Computed values

r²SCAN predicts that the (100) surface of Nd2As4O9 in P-1 has a surface energy per unit area of 0.29 J/m².
PBEsol gives Cu3VSe4 in P-43m a shear modulus of 24 GPa and a Young's modulus E of 59 GPa.
HSE06 predicts that BaSr2In6O12 in P-6 has an E_form of -1.97 eV/atom.
HSEsol predicts that Cu3 Mn1 P12 Si8 in No. 1 has a density of 3.25 g/cm^3 and a formation energy ΔEcp relative to the most competing phases of 38 meV/atom.
the RPA on parting layers (on PBEsol's orbitals, with r2SCAN+D4's spacing and relaxation) predicts that Al1 Si1 Te3 in No. 162 has an E_exf (RPA) of 14.8 meV/Å².
DD-r2SCANH predicts that K3 Nd1 O8 P2 in No. 11 (remark: 4f levels left out) has an excess of the smallest direct bandgap over the fundamental bandgap at the DD-r2SCANH level of 0.04 eV.
r²SCAN predicts that a (110)-oriented Ag3 P1 S4 surface in No. 31 has a surface energy per unit area of 0.22 J/m².
r²SCAN predicts that a (0001)-oriented Pd1 Y2 Zn16 surface in No. 160 (remark: on the YZn3 side of (0001), next to Y and Zn) has a final-state energy for CH₄ dissociation onto adjacent sites (r2SCAN) of -0.03 eV.